| Formula | Space group | System | Functional | E_surf [J/m2] |
|---|---|---|---|---|
| tetragonal BaOs2Si2 | I4/mmm | (001)-oriented surface | GGA-PBE | 0.85 |
| tetragonal PtCu | P4/mmm | (101)-oriented surface | GGA-PBE | 1.42 |